Task: estimate the DFT-PBEsol result for cubic BaTiO3.
Answer: Hill-averaged Poisson ratio 0.234, aggregate compressional wave velocity VP 7.362 km s⁻¹, speed of sound (shear waves, polycrystal) 4.341 km s⁻¹ and ΘD (elastic) 616.5 K
Experiment gives BaTiO3 (P4mm) a Poisson's ratio of 0.3 (ceramic, approximate value), a longitudinal speed of sound of 5.65 km/s (293 K, sample density 5.5 g/cm3) and a transverse speed of sound of 3.03 km/s (293 K, sample density 5.5 g/cm3).